When the (112̄0) facet of AlO₃Y in R3̄c, no. 167 (d_slab = 7.9 Å) is calculated with PBEsol, the surface energy is 1.4 J/m².

We ran PBE on the (110) surface of PtNiSi in F-43m (7.8 Å film) and found that its surface energy is 1.5 J/m².

When the (010) surface of TaMo5 in Cmmm (13.5 Å film) is calculated with PBE, the surface energy is 2.8 J/m².

We ran PBEsol on the (010) facet of orthorhombic LaO₄Ta (d_slab = 14.7 Å) and found that its surface energy is 0.8 J/m².

When the (110) facet of FeMnNiPd in P4mm, no. 99 (d_slab = 5.7 Å) is calculated with PBEsol, the surface energy is 2.1 J/m².

We ran PBE on the (110) facet of NbTe₄ in P4/mcc, no. 124 (d_slab = 18.7 Å) and found that its surface energy is 0.2 J/m².

When the (010) facet of ordered NbAs₀.₅P₀.₅ in Imm2, no. 44 (d_slab = 15.3 Å) is calculated with LDA (remark: doubtful: it includes the strain energy of another functional's geometry), the surface energy is 2.9 J/m².

When the (010) surface of HfZrO4 in P21/m (7.2 Å film) is calculated with MACE-MPA-0+D3(BJ) (machine-learned potential), the surface energy is 1.3 J/m².